According to revTPSS, Ir (space group Im-3m) (remark: doubtful) has a magnetic moment of 0.0 μ_B/atom.